non-crystalline In–Ga–Zn oxide with [In]:[Ga]:[Zn] = 2:3:1, O atom (bonded to 3 Ga; 3.14 Å from the defect) at interstitial H (charge -1; as a hydroxyl; nearest metals In at 2.6 Å, Ga at 2.8 Å, In at 2.9 Å, Ga at 3.0 Å and In at 3.1 Å) | LAK on r²SCAN geometries (remark: such values missed their lab check; a learned potential made the glass; metals trap two of the electrons, and in HSE06 such forms are almost never as stable as charge +1; includes a lasting rearrangement of the glass) | C_Q (e²qQ/h) of ¹⁷O 4.26 MHz
aqueous-phase reaction [Hf(OH)2(H2O)6]²⁺ + C2H5NO2 → [Hf(C2H4NO2)(OH)(H2O)4]²⁺ + 3 H2O, ligand, in any protonation state: acetohydroxamate | PBE0-D3(BJ)/SMD//B3LYP-D4 with no outer waters (remark: not checked against measurements, and ωB97M-V/SMD's mean absolute error on binding constants is 9.3 log units) | log Keq at 25 °C 13.6
Ga-Zn-O in the amorphous phase (Ga:Zn at. ratio 1:5), Zn atom (bonded to 4 O; 2.50 Å from the defect) at an O vacancy holding two H (charge +2; as one H on metal and a hydroxyl; the missing O was bonded to 1 Ga and 3 Zn; nearest metals Ga at 1.7 Å, Zn at 2.1 Å, Zn at 2.1 Å, Zn at 2.3 Å and Zn at 3.4 Å) | r2SCAN (remark: not checked against measurements; a learned potential made the glass; without the cell's charged background, about 0.2 eV higher per unit of positive charge; with the core hole its sign may differ) | initial-state chemical shift of the Zn 1s binding energy from its mean in the defect-free film 0.29 eV | Zn 1s BE shift (initial state only, same atom, defective minus pristine) 0.61 eV
free-standing (110) slab of tetragonal (P42/nmc) Hf0.5Zr0.5O2 with 6 cation layers, indexed with a = 3.6 Å, b = 3.6 Å, c = 5.2 Å, Hf and Zr on alternating planes, each surface with 2 added O in peroxide form per 26 Å² | HSE06 on r²SCAN+rVV10 geometries (remark: this method missed its lab check; it may have no barrier to the lower form; only metastable; the k-mesh can miss a band edge) | ionization energy (IE) from the bulk VBM to the mean vacuum level of the two faces 9.21 eV
hydroxylated alpha-phase Al2O3 (0001) with 15.3 × 10¹⁴ bridging OH groups per cm², C atom (in a molecule with no bond to the surface; bonded to 3 H and Si; one of 3 alike) of intact adsorbed trimethyl(pyrrolidino)silane, adsorption density 0.73 nm⁻² | r²SCAN+rVV10 | r(C-H) 1.09 angstrom | r(C-Si) 1.87 angstrom | height above the topmost non-hydrogen atom of the adsorbate-free surface 3.2 angstrom
γ-InSe (R3m) with Ge on 2% of the In sites (3.4×10²⁰ cm⁻³), bulk layered crystal, periodic array of neutral dopants, site beside 3 Se and 1 In (in its layer's upper half, along z), at the undoped r2SCAN+rVV10 lattice, site symmetry 3m, no spin-orbit coupling | LAK on r²SCAN+rVV10 geometries (remark: not checked against measurements; another form is close in energy, and other methods may prefer it) | calculated occupied–unoccupied gap of the doped cell on the sampled k-grid 0.159 eV
yttrium-doped wurtzite AlN (33.3% of cation sites), uniform switching path through layered-hexagonal, (0001) film, ε_biax = -1%, one quasirandom Al32Y16N48 cell | r2SCAN (remark: not checked against measurements) | ferroelectric switching barrier 384.6 meV per formula unit | energy difference between the reversed and initial states at fixed dopant positions 2.0 meV per formula unit
the asymmetric 48.9° grain boundary (1 -4 0)/(-10 -2 7) (Σ51) in fluorite PtAl2 | r2SCAN | excess volume per unit area -0.08 angstrom | nearest-neighbour Al–Al spacing (minimum) 2.61 angstrom | minimum Al-Pt distance 2.41 angstrom | nearest-neighbour Pt–Pt spacing (minimum) 2.78 angstrom
gas-phase reaction NbCl5(PH3) → NbCl5 + PH3 | a collision-limit estimate on CCSD(T)//PBE0-D3(BJ) (remark: not checked against measurements) | upper bound on log10(k∞/s⁻¹) at 200 °C 11.0 | upper bound on log10(k∞/s⁻¹) at 300 °C 12.0
single-electron reduction [TiF3(OH)(H2O)2] → [TiF3(OH)(H2O)2]⁻ in aqueous solution | ωB97M-V/C-PCM//B3LYP-D4 with no outer waters and a literature proton hydration energy (remark: the same calculation in ωB97M-V/SMD missed its lab check) | standard electrode potential vs SHE -0.61 V
NiHCl adsorbed on the Al-terminated NiAl(100) surface | optB88-vdW//rev-vdW-DF2 (remark: the same calculation in rev-vdW-DF2 missed its lab check) | formation energy using bulk nickel and the gas-phase HCl molecule as references -3.03 eV
surface reaction SiH2Cl2* → SiHCl2* + H* over MnP-structured RhSi(011), Si-terminated, axes b < a < c, with a preadsorbed Cl density of 8.8 per nm², supercell area of 1.58 nm² | optB88-vdW//rev-vdW-DF2 (remark: not checked against measurements; the layer rearranges into a higher form than its reference, and a lower one may exist; an adsorbed state may be short-lived) | reaction energy at infinite separation of the adsorbed species -0.07 eV
Nb diffusion in bulk fcc Ir | r2SCAN (remark: this method missed its lab check) | Em of the Nb–vacancy complex on Ir sites 2.81 eV
non-crystalline In–Ga–Zn oxide with [In]:[Ga]:[Zn] = 3:1:2, O atom (neighbours Ga at 1.86 Å (which has 4 O), Zn at 1.86 Å (4 O), In at 2.18 Å (6 O)), undefected host, quenched structure no. 6, broadening width 1 eV, energies corrected to reproduce the experimental peak in ZnO | r²SCAN with a full core hole (remark: not checked against measurements; a learned potential made the glass) | absolute height of the 1st of 3 peaks in the oxygen K-edge absorption spectrum 1.15 Mb | absolute height of the 2nd of 3 peaks in the oxygen K-edge absorption spectrum 0.78 Mb | absolute height of the 3rd of 3 oxygen K-edge absorption peaks 0.37 Mb
H at an interstitial site in amorphous In-Ga-Mg oxide (In:Ga:Mg = 1:1:1 at. ratio), average of all samples | r²SCAN + transition-state theory (remark: a learned potential made the glass; the activation energy is too high, to judge by measurements on In-Ga-Zn oxides) | lg(D / cm² s⁻¹) at 100 °C, Fermi level at EC, with trapping at charge -1 -19.4 | lg(D / cm² s⁻¹) at 200 °C, Fermi level at EC, with trapping at charge -1 -15.5 | lg(D / cm² s⁻¹) at 300 °C, Fermi level at EC, with trapping at charge -1 -13.1 | lg(D / cm² s⁻¹) at 400 °C, Fermi level at EC, with trapping at charge -1 -11.3
non-crystalline In–Ga–Zn oxide with [In]:[Ga]:[Zn] = 1:1:4, Zn atom (bonded to 4 O; 2.59 Å from the defect) at interstitial H (charge +1; as a hydroxyl; nearest metals Zn at 2.4 Å, Ga at 2.4 Å, Zn at 2.6 Å, In at 2.7 Å and Ga at 3.3 Å) | HSE06 on r²SCAN geometries (remark: such values missed their lab check; a learned potential made the glass; includes a lasting rearrangement of the glass) | C_Q(⁶⁷Zn) 37.3 MHz
CdS:I (wurtzite, P63mc) with I_S on 6.25% of the S sublattice, 1.2×10²¹ cm⁻³, periodic dopant array, charge state q = 0, cell fixed to the undoped r2SCAN+rVV10 lattice, no SOC | r2SCAN (remark: not checked against measurements) | height of the Fermi level above the conduction band bottom in the undoped crystal with the same free-electron density and a uniform neutralising background 1.357 eV
Ga-Zn-O in the amorphous phase (Ga:Zn at. ratio 2:1), Zn atom (bonded to 3 O and 1 H; to 4 O without the defect; 2.06 Å from the defect) at an O vacancy holding one H (charge +1; as H on metal; the missing O was bonded to 2 Ga and 1 Zn; nearest metals Ga at 1.8 Å, Zn at 2.1 Å, Ga at 2.7 Å, Ga at 3.6 Å and Ga at 3.6 Å) | LAK on r²SCAN geometries (remark: such values missed their lab check; a learned potential made the glass) | C_Q(⁶⁷Zn) 40.4 MHz
reaction TiCp2* → Ti(Cp)* + (Cp)* on Si/Ti-terminated C54-TiSi2(131) (axes a < b < c) | harmonic transition-state theory on optB88-vdW//rev-vdW-DF2 (remark: the same calculation in rev-vdW-DF2 missed its lab check on barriers; an adsorbate's ring lies on the surface, and has nearly left its metal) | log10 of the forward rate constant in s⁻¹ at 200 °C 5.3 | log10 of the forward rate constant in s⁻¹ at 300 °C 6.6 | log10 of the forward rate constant in s⁻¹ at 400 °C 7.5
the reaction BF* → B* + F* on Pt(111) | harmonic transition-state theory on r²SCAN+rVV10//rev-vdW-DF2 (remark: the same calculation in rev-vdW-DF2 missed its lab check on barriers) | log10 of the forward rate constant in s⁻¹ at 200 °C -18.8 | log10 of the forward rate constant in s⁻¹ at 300 °C -13.3 | log10 of the forward rate constant in s⁻¹ at 400 °C -9.4 | 300 °C reverse rate constant per site at unit coverages, log10(k/s⁻¹) 9.3
alpha-quartz SiO2 (P3221), Hf on Si's site next to S on O's site, charge +3, spin 1/2, about C1 symmetry, nucleus: Si with 3 O at 1.59 Å and 1 S at 2.34 Å, 2.34 Å from the atom with the most spin | HSE06 (remark: the isotropic part lacks core polarization) | isotropic hyperfine interaction with the ²⁹Si nucleus 20.0 MHz | anisotropic ²⁹Si hyperfine constant b (A∥ = a + 2b) 0.70 MHz
Au/Cu(110) (single adatom, 1.5% biaxial compression) | transition-state theory on r²SCAN+rVV10 (remark: not checked against measurements) | k_hop per path along the easiest direction (T = 25 °C) 120000 s⁻¹ | k_hop per path along the easiest direction (T = 100 °C) 3.3e+06 s⁻¹ | k_hop per path along the easiest direction (T = 250 °C) 1.4e+08 s⁻¹ | k_hop per path along the easiest direction (T = 400 °C) 1.1e+09 s⁻¹
restructured amorphous Si3N4 with fluorine and NH, one impact of a neutral 5 eV H atom, θi = 0°, b = 1.77 Å from H at +0.7 Å and 1.30 Å from N at 0 Å relative to the top, T_slab = 0 K, depth positive below the host's top atom and negative above | r²SCAN molecular dynamics (remark: one trajectory, not a mean; a learned potential made the glass) | distance from the projectile to the nearest atom at 12.4 fs 1.27 angstrom | distance from the projectile to the nearest atom at 14.7 fs 1.40 angstrom | distance from the projectile to the nearest atom at 19.4 fs 1.75 angstrom | distance from the projectile to the nearest atom at 26 fs 1.71 angstrom | distance from the projectile to the nearest atom at 33.1 fs 1.81 angstrom | distance from the projectile to the nearest atom at 37.5 fs 2.87 angstrom
orthorhombic (Pca2_1) HfO2(001) ferroelectric capacitor with W(110) electrodes at zero bias, 8 cation planes thick, bcc W strained to fit the film, abrupt single-domain model, polarization counted from cubic fluorite, with 1/2 O added and 1/2 H added for each outermost cation at its top interface, polarized toward the top interface | LDA on r²SCAN+rVV10 geometries (remark: not checked against measurements) | change in electron barrier height at the top interface relative to the stoichiometric interface -0.23 eV
zirconium atom replacing ruthenium at the Σ3 [1-10](111) symmetric tilt grain boundary in RuAl of CsCl type, one segregated atom for every 0.62 nm² of boundary | r2SCAN (remark: not checked against measurements; the fracture surfaces are metastable) | change in Griffith work of interfacial separation per solute atom (Rice-Wang, negative if embrittling), solute at the energetically preferred site on either fracture surface -1.46 eV | W_sep(segregated) − W_sep(clean), solute at the lowest-energy site on either fracture surface -0.38 J m⁻² | FS segregation energy of the solute from a substitutional site in bulk RuAl, minimum-energy site on either fracture surface (negative = bound) -1.71 eV
bixbyite indium oxide (Ia-3), molybdenum-fluorine pair (Mo_In–F_i), charge state +1, total spin 1/2, In site with CN = 6 (avg. In–O 2.19 Å), point group ≈ C1 | r²SCAN on HSE06 geometries | total spin-up minus spin-down population of the F atoms 0.02 electrons | total spin-up minus spin-down population of the In atoms 0.04 electrons | total spin-up minus spin-down population of the Mo atoms 0.81 electrons | total spin-up minus spin-down population of the O atoms 0.13 electrons
Ru(hfac)2(CO)2/H2O thermal ALD of Ru on Ru(0001), doses: 10 Pa for 2 s then 100 Pa for 10 s, with 5 s purges, hfac: hexafluoroacetylacetonate | a mean-field microkinetic model on r²SCAN+rVV10//rev-vdW-DF2 (worse than guessing on published processes) (remark: this model missed its lab check; the model has no sink for the precursor's carbon, so any that stays limits growth) | lower limit of the ALD temperature window (scanned from 50 to 400 °C) 300 °C
magnesium oxide, niobium atom occupying a magnesium lattice site (Nb_Mg), charge 0, spin 3/2, about Oh symmetry, nucleus: Nb with 6 O at 2.21 Å, part of the defect and with the most spin | r²SCAN on HSE06 geometries (remark: not checked against measurements) | ⁹³Nb quadrupole coupling constant e²Qq/h 0.00 MHz
beta-gallium oxide, calcium-vacancy pair (Ca_Ga–Va_Ga), charge -1, spin 1/2, on the Ga site with 4 O at a mean 1.84 Å and the Ga site with 6 O at a mean 2.00 Å, about C1 symmetry, nucleus: Ga with 4 O at 1.83 to 1.85 Å, 3.96 Å from the atom with the most spin | HSE06 | ⁶⁹Ga quadrupole coupling constant 16.7 MHz | electric field gradient asymmetry parameter 0.55 | Voronoi spin population of the atom 0.001 electrons | PAW-sphere p spin population of the atom 0.001 electrons
the reaction Al(CH3CH(CH2)CH3)2(Cp)* → Al(CH3CH(CH2)CH3)(Cp)* + CH3CH(CH2)CH3* on Al/Cu-terminated θ-CuAl2(101) | RPBE//rev-vdW-DF2 (remark: this method puts whole depositions too far uphill) | reaction energy at infinite separation of the adsorbed species -0.28 eV
CH3 adsorbed on Ni-terminated δ-Ni2Si(100) (axes b < a < c) precovered with 22.9 Ni per nm², supercell area of 1.05 nm² | rev-vdW-DF2 (remark: this method missed its lab check on clean surfaces) | adsorbate binding energy (negative = attractive) -2.40 eV | shift in adsorption energy vs. the clean surface (positive if weaker) -0.22 eV
H-capped Si(111) (one H per top Si) after extra H uptake of 3.5 per nm², recoil ejection of H from the surface, 4.112 eV H recoil perpendicular to and away from the surface, outermost site, 1 H–Si surface bond, cell area 1.15 nm², 0 K, one run | r²SCAN molecular dynamics | outward z-displacement of H at time 1.98 fs 0.54 angstrom | outward z-displacement of H at time 4.35 fs 1.06 angstrom | outward z-displacement of H at time 7.54 fs 1.55 angstrom | outward z-displacement of H at time 11.76 fs 2.00 angstrom | outward z-displacement of H at time 18.93 fs 2.55 angstrom